DFT results

Si dangling bond with three Si back-bonds in the presence of added SH, near the HfO2/Si(001) interface, depth 0.7 Å in the Si, lower (001) face against HfO2, interface 2 by DFT (r2SCAN) (remark: one site in one model; shallow levels aren't counted; a lower structure may be missing; the passivant also bonds to other atoms; a nearby site is lower; a lower state of another sort isn't counted; its depth differs with its charge) => charge state of lowest formation energy over the whole Si band gap 0.00 e
B on Si's site with added H near the interface of SiO2 on Si(001) (model 2), 0.6 Å into the amorphous SiO2 from interface 1 by hybrid DFT (HSE06) (remark: one site in one model; shallow levels aren't counted) => charge state of lowest formation energy over the whole Si band gap 0.00 e
a Si dangling bond (backed by two Si and one O) with As in place of the Si near the interface of HfO2/SiO2 on Si(001), 0.5 Å into the Si from interface 4, the lower (001) face of Si against SiO2 by hybrid DFT (HSE06) (remark: one site in one model; shallow levels aren't counted) => charge state of lowest formation energy over the whole Si band gap 0.00 e
an O vacancy near the interface of Hf0.5Zr0.5O2/SiO2 on Si(001), 2.2 Å into the amorphous SiO2 from interface 4, the lower (001) face of Si against SiO2, at a site bonded to 2 Si by DFT (r2SCAN) (remark: one site in one model; shallow levels aren't counted) => charge state of lowest formation energy over the whole Si band gap 0.00 e